Simulation summary

Crystal; Symmetry; System; Theory; Calculated lowest direct bandgap [eV]
NaInHfF6; P312; -; GLLB-SC; 7.572
Ag2ScAlO4; P2/m; -; optB86b-vdW; 1.964
Zr5SnN8; F-43m; -; DD-PBE0; 1.845
SnBi4S7; Cm; -4.5% uniaxial strain along [100], other dimensions held; B3PW91; 1.173